Computed values

Formula; Space group; Case; measured; Theory; Result
α-B; R-3m, no. 166; -1.5% uniaxial strain along [11-20]; "unstrained B (α-rhombohedral, R-3m): a = 4.908, c = 12.567 Å (hexagonal cell); unstrained B (β-rhombohedral, R-3m): density 2340 kg/m³"; DFT (r2SCAN); "a-axis length 4.894 Å; cell length c 12.53 Å; crystallographic density D_x 2.510 g/cm³; mean NN distance 1.715 Å; min. B–1NN distance 1.665 Å; longest B bond length in the first coordination shell 2.015 Å"
alpha-FeSi2; -; -; a = 2.694 Å (α), density 4.74 g/cm³ (tetragonal, 298 K); DFT (r2SCAN); "a-axis length 2.680 Å; cell length c 5.107 Å; crystallographic density D_x 5.072 g/cm³; mean NN distance 2.340 Å; average bond length from Si to its 5 closest atoms 2.345 Å"